Computed values

Task: estimate the RPBE result for vanadium phosphide in Fm$\bar{3}$m (remark: doubtful).
Answer: energy of formation -0.5 eV/atom
In experiments on VP (P63/mmc), the formation enthalpy is -1.322 eV/atom (298 K, relative to red phosphorus).